Simulation summary

A surface W atom (bonded to 10 W, and to N of the adsorbate; 0.1 Å above the adsorbate-free surface's top heavy atom; one of 4 alike) beside the adsorbed product of the step N2H4 → NH2* + NH2* (N2H4 dissociates at its N-N bond) on adsorbate-free W(110) (0.88 nm⁻² coverage) was studied in r2SCAN on r2SCAN+rVV10 geometries (remark: the product may have lower forms), where its Bader charge on W in the ground state equals 0.28 e, its QTAIM charge of W in the presence of the core hole, including the hole's charge equals -0.29 e and its full span of initial-state W 4f7/2 XPS shifts within the set of like atoms (highest − lowest) equals 0.09 eV.

An O atom (neighbours Zn at 1.95 Å (which has 4 O), Zn at 2.12 Å (4 O), In at 2.19 Å (5 O), In at 2.35 Å (6 O); 2.2 Å from the defect) at an O vacancy (charge +2; the missing O was bonded to 1 In and 4 Zn; nearest metals Zn at 2.0 Å, Zn at 2.1 Å, Zn at 2.3 Å, In at 2.4 Å and Zn at 3.0 Å) in non-crystalline In-Zn oxide of metal composition In:Zn = 1:3 (broadening = 1 eV, energy calibrated to expt. ZnO peak) was studied in r2SCAN with half a core hole (remark: not checked against measurements; a learned potential made the glass; includes a lasting rearrangement of the glass), where its peak absorption cross section at the oxygen K edge (1st peak out of 2) equals 1.29 Mb and its O K-edge XAS peak cross-section (peak 2 of 2) equals 1.00 Mb.

The etch step *PH + HF(g) → F (on 1 In) + *PH-H (HF splitting its H-F bond; once the site has reacted with 1 HF) on clean InP(110) (1.47 nm² supercell) was studied in r2SCAN+rVV10 (remark: the saddle covers only a later part of the step), where its change in outward dipole moment per cell from the initial surface to the transition state equals 0.08 e Å.

Al on C's site next to O on C's site in C (space group Fd-3m) (charge 0, spin 1/2, about Cs symmetry) was studied in hybrid DFT (HSE06), where its combined contribution of all aluminum atoms to the net spin magnetisation equals 0.01 electrons, its combined contribution of all carbon atoms to the net spin magnetisation equals 0.90 electrons and its combined contribution of all oxygen atoms to the net spin magnetisation equals 0.09 electrons.

Within r2SCAN+rVV10, zinc and titanium co-doped AlN, hexagonal BN-like polymorph with planarity enforced, 8.33% and 8.33% of cation sites respectively (epitaxially strained to the (0001) plane of the wurtzite phase at +1% biaxial strain, single Al40Zn4Ti4N48 SQS) is found to have a mean atomic charge of Al from Bader analysis of 2.52 e, a mean atomic charge of Zn from Bader analysis of 1.13 e, a mean atomic charge of Ti from Bader analysis of 2.05 e and a mean atomic charge of N from Bader analysis of -2.37 e.

Within DFT (r2SCAN), F on O's site in amorphous In-Ga-Zn oxide (In:Ga:Zn = 2:1:2) (at an O site originally bonded to Ga at 1.90 Å, In at 2.04 Å, In at 2.11 Å) (remark: a learned potential made the glass; not checked against measurements; one site in one model) is found to have a Fermi level, counted upwards from the conduction band minimum, at which the ion takes two electrons and parts into a neutral O vacancy and a distant ion (charge +1) of 0.63 eV.

An ordered monolayer of the phosphonic acid C7H9O3P (R-PO(OH)2 → RPO3H* + ½ H2, R = benzyl) on bare Ni(111) substrate (coverage 3.85 molecules nm⁻², 2 per surface cell) was studied in r2SCAN+rVV10 on rev-vdW-DF2 geometries (remark: not checked against measurements; uncertain by about 0.2 μB), where its coating-induced spin moment change of the ferromagnetic slab equals 0.1 μB per molecule.

An ordered monolayer of the thiol C6HF5S (R-SH → RS* + ½ H2, R = pentafluorophenyl) on bare Ta(110) substrate (coverage 4.35 molecules nm⁻², 2 per surface cell) was studied in rev-vdW-DF2, where its average number of bonds to the surface equals 4 per molecule and its mean d(S_mol–Ta_surf) equals 2.61 Å.

An In atom (neighbours O at 2.12, 2.13, 2.14, 2.16, 2.19 and 2.24 Å; nearest metal Zn at 3.05 Å; 2.8 Å from the defect) at interstitial H (charge +1; as a hydroxyl; nearest metals Ga at 2.3 Å, In at 2.5 Å, Zn at 2.5 Å, In at 2.8 Å and In at 3.4 Å) in a-InGaZnO4 was studied in DFT (r2SCAN) (remark: such values missed their lab check, which had only other elements; a learned potential made the glass; includes a lasting rearrangement of the glass), where its nuclear quadrupole interaction constant C_Q(¹¹⁵In) equals -53 MHz and its electric field gradient asymmetry parameter equals 0.63.

Within r2SCAN+rVV10//rev-vdW-DF2, decomposition of adsorbed RuH2(PF3)2 to adsorbed RuH2(PF3) and adsorbed PF3 on Al/Ru-terminated RuAl(110) (remark: the same calculation in rev-vdW-DF2 missed its lab check; a bond is so stretched that an adsorbate may be little more than its pieces; a ligand is bound by another atom than usual; the slab's lower magnetic state isn't used) is found to have a forward barrier E_a,fwd, referenced to the adsorbed reactant of 0.05 eV.

Within rev-vdW-DF2, Nb(CH3)3Cl2* → Nb(CH3)3Cl* + Cl* on Si-terminated NbSi2(10-12) with 13.7 Si/nm² preadsorbed (1.53 nm² surface supercell) (remark: this method missed its lab check on clean surfaces' barriers; an adsorbed state may be short-lived; a ligand has nearly left the adsorbed molecule; the layer has a lower arrangement that the search missed; the barrier may be too high, as the path starts above the reactants' lowest state) is found to have a forward barrier E_a,fwd, referenced to the adsorbed reactant of 0.74 eV.

Within r2SCAN on HSE06 geometries, Hg on Al's site in wurtzite AlN (space group P63mc) (charge 0, spin 1/2, about C3v symmetry, nucleus: N with 4 Al at 1.89 Å, 2.86 Å from the atom with the most spin, mean of 3 alike) (remark: in a test radical the isotropic part was over 25% off the all-electron value) is found to have a ¹⁴N isotropic hyperfine coupling constant of 3.69 MHz and an axial part b of the ¹⁴N hyperfine interaction (A∥ = a_iso + 2b) of 2.23 MHz.

Within DFT (r2SCAN), a near-interface Si dangling bond with three O neighbours in SiO2/Si(001) (model 2) (2.6 Å into the amorphous SiO2 from interface 1, total charge 0, reaction: Si• + NH3 → Si-NH2 + H) (remark: one path at one site in one model; the bonds that change differ from those named; the released atom ends up bonded, not free; only one step of a longer route, starting from an intermediate; only H's modes are counted; not checked against measurements) is found to have a zero-point energy correction to the forward activation energy, with hydrogen of -0.234 eV, a zero-point vibrational energy (ZPVE) correction to the forward barrier height, deuterium case of -0.165 eV, a ZPVE correction to the reverse reaction barrier with H of 0.023 eV and a zero-point contribution to the barrier of the back reaction with deuterium of 0.017 eV.

a 180° domain wall on the (010) plane of Pca2_1 Hf0.889Y0.056Nb0.056O2 (wall type with unswitched tetragonal distortion and zero relative shift of the polar layers, one random distribution of the cations, 216 sites in the model) was studied in LDA on r2SCAN+rVV10 geometries (remark: not checked against measurements; a lower form on the path isn't counted), where its wall energy equals 392 mJ/m².

Within rev-vdW-DF2, adsorbed CH3CH(CH3)NCCH3 on Co/Si-terminated CoSi2(110) (remark: this method missed its lab check) is found to have a formation energy E_f with respect to gaseous CH4, NH3 and H2 of 3.02 eV.

oxygen vacancy (V_O) close to the interface between amorphous Y2O3 and amorphous SiO2 (d = 3.0 Å from interface 1 into a-SiO2, local coordination 2 × Si) was studied in hybrid DFT (HSE06) (remark: one site in one model; a metastable level; a nearby site is lower; a lower state of another sort isn't counted; includes a wider rearrangement of the stack; not converged with the cell's size; this method missed its lab check; includes rebonding), where its mass-weighted distortion ΔQ (+2/+1) equals 21.2 amu^½ Å.

An ordered monolayer of the carboxylic acid C12H25NO2 (R-COOH → RCOO* + H*, R = 11-aminoundecyl, H* on a surface anion) on clean TiO2 anatase (101) (coverage 5.17 molecules nm⁻², 2 per surface cell) was studied in rev-vdW-DF2 (remark: this kind of calculation missed its lab check; such tilts were far too large), where its average angle between the molecular tails and the surface normal equals 30.5 deg.

Within HSE06-D3(BJ) on r2SCAN+rVV10 geometries, a bilayer of GaSe-type GaInS2 (S-In-Ga-S from the bottom) on SnSe2 in AbC CbbC stacking (anion positions in capital letters, lowest plane first, strained to remove the lattice mismatch) (remark: not checked against measurements) is found to have an electrostatic potential difference (vacuum above minus vacuum below) of 367.4 mV.

Within DFT (r2SCAN), an In atom (bonded to 5 O; to 6 O without the defect; 2.57 Å from the defect) at an O vacancy holding two H (charge +2; as one H on metal and a hydroxyl; the missing O was bonded to 2 In and 2 Ga; nearest metals Ga at 1.8 Å, Ga at 1.9 Å, In at 2.7 Å, In at 3.2 Å and Ga at 3.5 Å) in amorphous In-Ga oxide (In:Ga = 2:1) (remark: such values missed their lab check, which had only other elements; a learned potential made the glass; includes a lasting rearrangement of the glass) is found to have a nuclear quadrupole interaction constant C_Q(¹¹⁵In) of 315 MHz and an electric field gradient asymmetry parameter of 0.64.

Within TASK, interstitial H near the a-HfO2/a-In2O3 interface (0.9 Å deep in the amorphous In2O3 measured from interface #1, number of bonds: 1 to O for charge +1 e, 1 to In for charge -1 e) (remark: one site in one model; shallow levels aren't counted) is found to have a stable charge state across the a-In2O3 band gap of 1 e.

Within DFT (PBEsol), the band of the rock of PH2 bonded to Ge (one mode per cell) at the reacting site after the step PH3(g) → PH2* + H* (at two bonded surface atoms (bare Ge and bare Ge)) on otherwise H-covered Si(110) (1.3 nm² cell) (remark: the product may have lower forms) is found to have a harm. freq. of 648 cm⁻¹.

The reaction SiH4(g) → SiH3* + H* (dissociative adsorption) at the two atoms of one dimer (bare Si and bare Si) on 2×1-reconstructed 3C-SiC(001) surface, otherwise fully H-terminated (surface cell area 1.52 nm²) was studied in transition-state theory on RPBE//r2SCAN+rVV10 (remark: r2SCAN+rVV10 missed its lab check on barriers), where its log10 of the reaction rate per free site in s⁻¹ from the gas at 1 Torr and 1100 °C equals 1.7, its log10 of the reaction rate per free site in s⁻¹ from the gas at 1 Torr and 1350 °C equals 2.0 and its log10 of the reaction rate per free site in s⁻¹ from the gas at 1 Torr and 1600 °C equals 2.3.

Within PBE0-D3(BJ)//ωB97X-D3(BJ), gaseous Ga(OH)(Me-amd)2 (name: bis(N,N'-dimethylacetamidinato)(hydroxo)gallium) (remark: not checked against measurements; the ion is at best metastable) is found to have a vertical detachment energy (VDE) of the structurally rearranged anion of 2.45 eV.

Within ωB97M-V/SMD//B3LYP-D4, H2PO4⁻-mediated Si–O bond scission in the SiO2 model cluster Si(OSiH3)(OH)2-OH in water (3 added explicit waters, c(etchant) = 1 mol/L, along the associative path) (remark: this method missed its lab check) is found to have an effective activation Gibbs energy at 25 °C (maximum rise above the lowest preceding minimum, reactants included) of 47.0 kJ/mol, a log10 of the pseudo-first-order Eyring rate constant per bond in s⁻¹ at 25 °C and 1 mol/L etchant of 4.6 and a decimal logarithm of the second-order Eyring rate coefficient per bond in dm³ mol⁻¹ s⁻¹ at 25 °C and infinite dilution of 4.6.

A complex of Sn on the Hf site and Mg on the Hf site in monoclinic HfO2 (space group P21/c) (q = -1, S = 1/2, approximately C1 symmetry) was studied in hybrid DFT (HSE06) (remark: this charge is never the stable one), where its combined contribution of all hafnium atoms to the net spin magnetisation equals -0.02 electrons, its combined contribution of all magnesium atoms to the net spin magnetisation equals 0.00 electrons, its combined contribution of all oxygen atoms to the net spin magnetisation equals 1.02 electrons and its combined contribution of all tin atoms to the net spin magnetisation equals -0.01 electrons.

the gas-phase protolysis Pt(CH3)2CpI + HI → Pt(CH3)CpI2 + CH4 was studied in ωB97X-D3(BJ), where its first reactant's reacting Pt–C bond length equals 2.05 Å, its BO_Mayer(Pt–C) of the reacting bond in reactant 1 equals 0.93, its q(Pt) (Hirshfeld, reactant 1) equals 0.45 e, its H–I interatomic distance for the bond undergoing reaction in the second reactant equals 1.61 Å and its MBO of the reacting H–I bond in reactant 2 equals 0.99.

Within ωB97M-V/C-PCM//B3LYP-D4, OH⁻-mediated Si–N bond scission in the SiCN model cluster SiF3-N(CH3)SiH3 in water (extra explicit waters: 3, etchant: 1 M, mechanism: associative, path: alternative to the lowest found) (remark: this method missed its lab check; ωB97M-V's Si-N barriers are far below those from measured etch rates) is found to have an effective activation Gibbs energy at 25 °C (maximum rise above the lowest preceding minimum, reactants included) of 49.2 kJ/mol.

Within harmonic transition-state theory on r2SCAN+rVV10//rev-vdW-DF2, the reaction CH3C(C)C(C)CH3* → 2 CH3CC* on Ru/Si-terminated CsCl-type RuSi(110) precovered with 14.4 Si per nm² (0.97 nm² surface supercell) (remark: the same calculation in rev-vdW-DF2 missed its lab check on clean surfaces' barriers; the surface itself rearranges; the barrier may be too low, as DFT didn't follow the whole path) is found to have a log10 of the site-normalized backward rate constant in s⁻¹ at unit coverages, 300 °C of -2.8.

Within harmonic transition-state theory on rev-vdW-DF2, COH* → CO* + H* on the Al-terminated Ni2Al3(10-11) surface (remark: this method missed its lab check on barriers) is found to have a log10 of the rate constant of the forward reaction in s⁻¹ at 200 °C of 0.3, a log10 of the rate constant of the forward reaction in s⁻¹ at 300 °C of 2.4, a log10 of the rate constant of the forward reaction in s⁻¹ at 400 °C of 3.8 and a log10 of the site-normalized backward rate constant in s⁻¹ at unit coverages, 300 °C of -3.3.

A complex of a Si vacancy and B on the Si site in zinc-blende SiGe (space group F-43m) (ordered alloy, total magnetic moment 1 μB for q = 0 and 2 μB for q = -1) was studied in DD-r2SCAN (remark: the spin is unsure; such barriers missed their lab check, and real ones can be far lower), where its Marcus electron-capture barrier, q = 0 equals 1.05 eV and its hole capture barrier from Marcus theory (initial charge state -1) equals 0.16 eV.

A complex of interstitial O and Hf on the Ga site in beta-Ga2O3 (global-minimum configuration found for each charge state) was studied in hybrid DFT (HSE06) (remark: the pair may not be bound; the supercell may bias an open shell's anisotropy; not checked against measurements), where its change in defect formation energy at -1.5% volumetric strain under hydrostatic deformation, charge state +2, Fermi level at the VBM equals 269 meV, its change in defect formation energy at +1.5% volumetric strain under hydrostatic deformation, charge state +2, Fermi level at the VBM equals -262 meV, its strain-induced shift in formation energy under -2% in-plane biaxial strain on (001), q = +2, E_F = E_VBM equals 525 meV, its strain-induced shift in formation energy under +2% in-plane biaxial strain on (001), q = +2, E_F = E_VBM equals -290 meV, its strain-induced shift in formation energy for charge state q = +2 with E_F at the valence band maximum, uniaxial stress along [100], ε = -1% equals 20 meV and its strain-induced shift in formation energy for charge state q = +2 with E_F at the valence band maximum, uniaxial stress along [100], ε = +1% equals -14 meV.

An ordered monolayer of the amine C12H27N (R-NH2 → RNH2*, R = dodecyl) on bare Au(111) (3.92 molecules per nm², 2 per cell) was studied in rev-vdW-DF2 (remark: this kind of calculation missed its lab check; without the herringbone reconstruction), where its coating thickness t (highest atom of the surface before coating to highest atom of the monolayer, H ignored) equals 12.3 Å.